First-principles data

Calculations on a short-circuited Ru(0001)/HfO2(111)/Ru(0001) capacitor with a polar Pca2_1 film (6 cation planes thick, hcp Ru strained to fit the film, abrupt single-domain model, polarization counted from cubic fluorite, polarized from bottom to top, with one O vacancy just under cation plane 6 from the bottom (by its place in the cubic fluorite), on a site that is fourfold in the bulk, one per 45 Å², neutral cell) with PBEsol on r2SCAN+rVV10 geometries (remark: not checked against measurements; the vacancy moved to another sort of site, and these values are for that one) yield a formation energy of a vacancy with respect to O2 at 0 K, without correction of 3.97 eV.

With DFT (PBEsol), we obtain for the band of the antisymmetric deformation of CH3 bonded to O (4 modes per cell) at the reacting site after the step O-H* + O-Hf(OMe)3* → (O)2Hf(OMe)2* + MeOH (earlier: Hf(OMe)4 monomer binds at O-H and loses OMe as MeOH) on amorphous SiO2 surface with 4.1 OH groups per nm² (simulation cell of 1.5 nm²) (remark: not checked against measurements; one small patch, and a learned potential made the glass; the product may have lower forms; rough, from few k-points) an in-plane IR intensity per cell (x + y) of 15 km/mol.

With LAK ΔSCF on r2SCAN geometries, we obtain for a Ga atom (neighbours O at 1.85, 1.89 and 1.93 Å; H at 1.55 Å; nearest metal Zn at 3.10 Å; 1.55 Å from the defect) at an O vacancy holding two H (charge 0; as two H on metals; the missing O was bonded to 2 Ga and 1 Zn; nearest metals Ga at 1.8 Å, Ga at 2.4 Å, Zn at 2.6 Å, Ga at 3.0 Å and Ga at 3.6 Å) in amorphous In-Ga-Zn oxide (In:Ga:Zn = 1:4:1) (remark: not checked against measurements; a learned potential made the glass; includes a lasting rearrangement of the glass) a Ga 2p BE shift vs. mean Ga BE of the defect-free film of 0.01 eV.

With r2SCAN+rVV10, we obtain for an N atom (in C6H8N, which has no bond to the surface; bonded to 3 H and C; donating 3 H bonds to O) of reacted aniline (turned into C6H8N (with H from the slab, with no bond to the surface)) on GaN(0001), with OH on three in four of the top Ga atoms and H2O on the rest (coverage 0.95 per nm²) (remark: the slab has an unscreened polarization field; the surface is metastable, as it has a lower form; other products may be lower) a distance from N to its nearest bonded H neighbour of 1.02 Å, a longest N–H bond length of 1.10 Å, a d_N-C of 1.44 Å, a H-to-acceptor separation in the shortest hydrogen bond donated to oxygen of 1.44 Å and a height relative to the topmost heavy atom of the surface before adsorption of 1.6 Å.

With transition-state theory with Eckart tunneling on r2SCAN-D4//ωB97X-D3(BJ), we obtain for the abstraction by O in the gas phase, Al(CH3CH(CH3)O)(CH3)2 + O → Al(CH3CH(CH2)O)(CH3)2 + OH (remark: in ωB97M-V at 300 °C it's limited by collisions, so only an upper bound; overstated, as the saddle lies below the reactants; the pair may be trapped as a complex) a decadic logarithm of the reaction rate constant in cm³ per molecule per second at 100 °C in the high-pressure limit of -9.2, a decadic logarithm of the reaction rate constant in cm³ per molecule per second at 200 °C in the high-pressure limit of -9.2, a decadic logarithm of the reaction rate constant in cm³ per molecule per second at 300 °C in the high-pressure limit of -9.1 and a decadic logarithm of the reaction rate constant in cm³ per molecule per second at 400 °C in the high-pressure limit of -9.1.

Calculations on an F atom (in C5HF6O2; bonded to C; F-C 1.33 Å; one of 3 alike) of reacted hexafluoroacetylacetone (enol) (split into C5HF6O2 (on Hf) and H (on O)) on fluorinated monoclinic HfO2(001), with 7.6 bridging F per nm² (coverage 0.95 per nm²) with PBEsol ΔSCF on r2SCAN+rVV10 geometries (remark: not checked against measurements; one of several forms of this termination; the surface is metastable, as it has a lower form; other products may be lower) yield a core-level F 1s binding-energy shift (relative to F bonded to C in gaseous Hhfac, F-C 1.35 Å) of -0.64 eV.

Calculations on the band of the Si-O stretch of OH bonded to Si (mixed with the bend of OH bonded to Si; motion of the slab's own bonds; the lower in wavenumber of 2 such; 3 modes per cell) at the reacting site before the step O-H* + HfCl4 → O-HfCl3* + HCl on Si0.5Ge0.5(100) surface with OH on the dimer Si and H on the dimer Ge, in a zigzag pattern along each row (simulation cell of 1.2 nm²) with DFT (PBEsol) (remark: not checked against measurements; one random arrangement of the alloy) yield an integrated IR absorption intensity per cell, polarised along the surface normal of 220 km/mol.

With TASK on r2SCAN geometries, we obtain for I-doped ZnTe (F-43m, 2.8×10²⁰ cm⁻³, 1.56% of Te sites substituted) (neutral dopant repeated periodically, cell clamped at the dopant-free r2SCAN+rVV10 lattice, SO coupling ignored) (remark: the same calculation in HSE06 missed its lab check) an optical bandgap increase with E_F raised rigidly in the undoped host bands to give the same electron count of 0.432 eV, an optical effective mass of the undoped host in the rigid-band approximation at the same electron concentration of 0.251 m_0 and an unscreened intraband plasma energy ħω_p of the dopant-free host with the Fermi level rigidly shifted to the same electron density of 1.24 eV.

With PBEsol on HSE06 geometries, we obtain for La-site Si complexed with a native O interstitial in A-type La2O3 (charge +2, spin 1/2, about Cs symmetry, nucleus: La with 7 O at 2.34 to 2.77 Å, 4.77 Å from the atom with the most spin) a Voronoi atomic spin population ρ of 0.002 electrons.

With harmonic transition-state theory on rev-vdW-DF2, we obtain for the surface reaction Si3H8_ads + I_ads → SiH3SiH2SiH2_ads + HI_ads on Si-terminated Mo5Si3(110) (remark: this method missed its lab check on barriers; a bond is so stretched that an adsorbate may be little more than its pieces; only an estimate, as no saddle converged; a reactant or product has no intact minimum) a log10 k_b (s⁻¹ per site, unit coverages) at 300 °C of 11.2.

Calculations on the gas-phase reaction CoCp2 + Si(NH2)4 → Co(NH2)Cp + Si(NH2)3(cyclo[CHCHCHCHCH]) (second reactant: a molecular model of an amino group; surface modeled: silicon nitride) with transition-state theory with Eckart tunneling on PBE0-D3(BJ)//ωB97X-D3(BJ) (remark: not checked against measurements; another of the model's groups binds in the highest saddle, which may lie too low; needs a change of spin, so may be far slower; a path in another spin may be far faster) yield a log₁₀ k_∞(100 °C) on the quartet PES (k_∞ in cm³ molecule⁻¹ s⁻¹) of -30.3, a log₁₀ k_∞(200 °C) on the quartet PES (k_∞ in cm³ molecule⁻¹ s⁻¹) of -27.1, a log₁₀ k_∞(300 °C) on the quartet PES (k_∞ in cm³ molecule⁻¹ s⁻¹) of -25.0 and a log₁₀ k_∞(400 °C) on the quartet PES (k_∞ in cm³ molecule⁻¹ s⁻¹) of -23.5.

Calculations on vacancy-mediated Ti diffusion in RuSi [Pm-3m] (at a Ru lattice site with a paired Ru vacancy, rich limits bounded by the pure elements or by spontaneously forming vacancies, no competing compounds included) with PBEsol on r2SCAN geometries (remark: the same calculation in r2SCAN missed its lab check; an upper bound; sensitive to the numerical settings; diffusion in real samples may be far faster) yield an activation energy of diffusion with equilibrium vacancies, Ru-rich of 5.03 eV and an activation energy of diffusion with equilibrium vacancies, Si-rich of 4.11 eV.

Calculations on adsorbed atomic Cl on the (111) surface of Co [Fm-3m] (unreconstructed, with the B step (close-packed, with a triangular microfacet), on the vicinal (332) surface with terraces 11.3 Å wide, one Cl per 7.3 Å of step, with Cl at the step, bonded to 1 Co of the step's edge and 1 Co of the terrace) with DFT (PBEsol) yield a vertical position with respect to the bulk-terminated step edge (positive upward) of 0.36 Å, an in-plane offset Δx from the unrelaxed step edge in the step-down direction of 2.20 Å and a nearest Cl–Co separation of 2.22 Å.

With binary-encounter-Bethe (BEB) theory on G0W0 levels//ωB97X-D3(BJ), we obtain for gaseous TaI5 (name: tantalum pentaiodide) (remark: not checked against measurements) a total cross section for ionization by electron impact at 70 eV of 32.7 Å², a total cross section for ionization by electron impact at 100 eV of 29.7 Å², a total cross section for ionization by electron impact at 200 eV of 21.4 Å², a total cross section for ionization by electron impact at 500 eV of 11.7 Å² and a total cross section for ionization by electron impact at 1000 eV of 6.87 Å².

Calculations on the aqueous oxidation of the Ge-Si bond of GeH2(OH)-SiH3 (a cluster model of SiGe) by H2O2 with NH3 (3 further explicit waters, etchant at 1 mol/L, its parts already together, multistep oxidation) with PBE0-D3(BJ)/SMD//B3LYP-D4 (remark: this method missed its lab check; ωB97M-V's barriers for Ge and SiGe are far above those from measured etch rates) yield a Gibbs energy of activation at 25 °C taken as the largest increase from the reactants or any preceding minimum of 62.5 kJ mol⁻¹ and a log10 of the Eyring rate constant per bond (s⁻¹) at 25 °C and 1 M preassociated etchant of 1.8.

With ωB97M-V//ωB97X-D3(BJ), we obtain for gaseous PtCpMe3 (name: (cyclopentadienyl)trimethylplatinum) a C 2p character of the excess-electron orbital in the rearranged anion of 50 %, a Pt 5d character of the excess-electron orbital in the rearranged anion of 38 %, a C 2s character of the excess-electron orbital in the rearranged anion of 5 % and an excess-electron orbital RMS radius, rearranged anion of 2.0 Å.

Calculations on the reaction P=O + HCl → P(Cl)-OH of one molecule with one P=O bond in BPSG with an atomic ratio B:P:Si = 3:2:14 (modeled as Si28B6P4O75) (at one 1.45 Å P=O bond chosen for both a low-energy transition state and a low-energy product, with the attacked P bonded to 4 O and the double-bonded O bonded to 1 P) with r2SCAN+rVV10 (remark: not checked against measurements; the glass is a bond-switching model) yield a pre-reaction complex (PRC) formation energy from the free gas molecule and the empty glass host of -0.61 eV.

Calculations on one Se atom on suspended monolayer hexagonal BN with a 21.8° tilt boundary composed of pentagon and heptagon rings that has N–N bonds (binding site reached from the upper side, the two sides of the relaxed defect differing) with r2SCAN+rVV10 (remark: bonds of the sheet break open; the gap may be that of the cell's other boundary) yield a calculated Γ-point band gap (96-atom sheet supercell) of 3.43 eV.

Calculations on Al-site Hf complexed with an Al vacancy in theta-Al2O3 (global-minimum configuration found for each charge state) with DFT (r2SCAN) (remark: the spin is unsure; the supercell may bias an open shell's anisotropy; not checked against measurements) yield a lowest principal elastic dipole moment at charge 0 (positive sign: defect expands the lattice) of -2.7 eV, an intermediate eigenvalue of the elastic dipole tensor in charge state 0 (positive for lattice expansion) of 2.1 eV and a maximum eigenvalue of the elastic dipole tensor P_ij for q = 0 (positive = expansive) of 19.3 eV.

Calculations on S-site Si in 3R-MoS2 (3a site, CN = 3 (Mo), d_avg = 2.40 Å) with hybrid DFT (HSE06) (remark: a lower state may be missing; a charge may not be stable) yield a (−/2−) CTL below the CBM of 0.27 eV.

Calculations on N diffusion along the symmetrical [1-10] tilt boundary (Σ = 3, (112) boundary plane) in face-centred cubic Cu with DFT (r2SCAN) (remark: this method missed its lab check) yield an interstitial N migration energy along [1-10] of 0.34 eV.

With LDA on r2SCAN+rVV10 geometries, we obtain for an isolated slab with 6 metal-atom layers built from bulk ferroelectric Pca21 ZrO2 in the (001) orientation (polar axis along c, 1×2 supercell (53 Å²) with 2 OH⁻ adsorbed on the positive surface and 2 H⁺ on the negative surface, 2 Sm substituting for Zr and 1 oxygen vacancy, dopants in the outermost cation layer of the positive polar surface) (remark: the same calculation in r2SCAN+rVV10 missed its lab check; includes a lasting rearrangement of the host; the doped film is only metastable with the dopants in the middle; includes a rearrangement of a face with the dopants in the middle) a segregation energy from the film center, negative if favorable of -0.293 eV per Sm.

Calculations on the reaction Ru(C2H5)Cp(CO)2* → Ru(CH3CH)Cp(CO)2* + H* on Ru(10-15) precovered with 1.8 (Cp) per nm² (A = 1.69 nm²) with optB88-vdW//rev-vdW-DF2 (remark: the same calculation in rev-vdW-DF2 missed its lab check on clean surfaces' barriers; the barrier may be far too high, as the path may not begin at the reactant's lowest pose) yield an E_TS − E_IS, with the adsorbed reactant as initial state of 0.55 eV and a transition-state energy referenced to the vapor-phase reactant of -2.64 eV.

With LAK on r2SCAN geometries, we obtain for AlN:Te (P63mc, [Te] = 3.0×10²¹ cm⁻³, 6.25% of N sites) (periodic neutral impurities, r2SCAN lattice of the undoped host, spin-orbit coupling neglected) (remark: not checked against measurements; the structure may be peculiar to so small a cell) a calculated mean energy of the lowest minority-spin impurity band in the gap above the valence band edge of 0.31 eV, a calculated bottom of the lowest in-gap impurity band (minority spin) above the VBM of 0.00 eV, a calculated top of the lowest impurity band in the minority-spin channel in the band gap, measured from the valence band maximum of 1.40 eV, a fractional occupancy of the lowest in-gap impurity band in the minority spin channel of 100 %, a share on Te of the lowest minority-spin impurity band in the gap of 43 % and a contribution from atoms neighbouring the Te impurity to the lowest-lying minority-spin defect band in the gap of 9 %.

With r2SCAN+rVV10, we obtain for an isolated slab with 6 metal-atom layers built from bulk ferroelectric Pca21 ZrO2 in the (111) orientation (polarization along c, 1 OH⁻ adsorbed on the positive surface and 1 H⁺ on the negative surface per 46 Å² cell) (remark: not checked against measurements) a ⟨d(M–OH)⟩ for μ_2-OH on the P+ face of 2.27 Å and an average Bader charge q_B of OH bridging 2 cations on the positively polarised face of -0.70 e.

With r2SCAN+rVV10, we obtain for orthorhombic antipolar ZrO2 (space group No. 61, Pbca) containing magnesium on 6.25% and niobium on 12.5% of its cation sites (stress-free, Zr26Nb4Mg2O64 SQS supercell, one configuration) (remark: not checked against measurements) a min(a_pc, b_pc, c_pc) of 5.003 Å, a b_pc (a_pc ≤ b_pc ≤ c_pc) of 5.061 Å and a max(a_pc, b_pc, c_pc) of 5.231 Å.

Calculations on a substitutional Au dopant complexed with a substitutional Se dopant in c-Si (N↑ − N↓ equivalent to 1 μB at q = 0 and 0 μB at q = -1) with DD-r2SCAN + one-dimensional multiphonon theory with HSE06 coupling (remark: from an extrapolated curve; such values missed their lab check badly, and real capture can be far faster) yield an electron trapping cross-section at 300 K, direct multiphonon mechanism, trap charge 0 before capture of 3.2e-15 cm².

With LC-ωPBE-D3(BJ)/SMD//B3LYP-D4, we obtain for the breaking of the Si-O bond in a cluster model of SiO2, Si(OH)F2-OSiH3, on reaction with F⁻ in the aqueous phase (4 extra explicit H2O, [etchant] = 1 M, associative pathway) (remark: this method missed its lab check) a free energy of the pre-reaction complex with respect to the isolated reactants at 25 °C of 11.8 kJ mol⁻¹, a ΔG(INT1, adduct) at 25 °C relative to separated reactants of -13.7 kJ mol⁻¹, a ΔG‡(TS2) with respect to the separated reactants for Si–O bond formation at 25 °C of 17.9 kJ mol⁻¹, a ΔG of the second intermediate vs. separated reactants (adduct, 25 °C) of 14.5 kJ mol⁻¹, a relative free energy of TS3 (2 H transfers, 25 °C, isolated reactants = 0) of 44.4 kJ mol⁻¹ and a ΔG(INT3, adduct) vs. separated reactants at 25 °C of 46.0 kJ mol⁻¹.

With DFT (r2SCAN), we obtain for Ge-doped MgZnO2 (Pmc2₁) with 3.12% of the Mg sites replaced by Ge (6.6×10²⁰ cm⁻³) (non-SOC calculation, ordered alloy host at its undoped r2SCAN lattice constants, periodic neutral impurity array) (remark: not checked against measurements) a calculated average energy of the Ge s in-gap band measured from the valence-band maximum of 1.45 eV, a calculated low-energy edge of the Ge s gap level, E − E_V of 1.37 eV, a calculated top of the germanium s level in the band gap relative to the valence band maximum of 1.47 eV, an electron filling of the in-gap Ge s impurity band of 100 % and a germanium share of the germanium s level in the band gap of 28 %.

Calculations on the reactant complex of the gas-phase ligand exchange Sb(N(CH3)2)3 + Zn(C2H5)2 → Sb(N(CH3)2)2(C2H5) + Zn(N(CH3)2)(C2H5) (singlet) with PW6B95-D3(BJ)//ωB97X-D3(BJ) (remark: not checked against measurements) yield a 298 K enthalpy referenced to the isolated reactants of -51.1 kJ mol⁻¹.

Calculations on an O atom (bonded to 2 In and 1 Ga; 3.44 Å from the defect) at interstitial H (charge -1; as a hydroxyl; nearest metals Zn at 2.5 Å, Zn at 2.6 Å, Ga at 2.7 Å, In at 2.7 Å and In at 2.8 Å) in amorphous phase of In-Ga-Zn-O with 5:1:6 cation stoichiometry with LAK on r2SCAN geometries (remark: such values missed their lab check; a learned potential made the glass; it may ionize in a larger cell; metals trap two of the electrons, and in HSE06 such forms are almost never as stable as charge +1; includes a lasting rearrangement of the glass) yield a ¹⁷O quadrupole coupling constant (C_Q) of 4.27 MHz.

Calculations on the dissociation of adsorbed SiHCl3 into adsorbed SiCl3 and H on PF3-precovered Co/Si-terminated CoSi(100) (4.3 PF3/nm²) (A = 1.17 nm²) with r2SCAN+rVV10//rev-vdW-DF2 (remark: the same calculation in rev-vdW-DF2 missed its lab check on clean surfaces' barriers; an adsorbed state may be short-lived; the slab's lower magnetic state isn't used; the top lies below the separated reactants or products) yield an E_TS − E_IS, with the adsorbed reactant as initial state of -0.04 eV.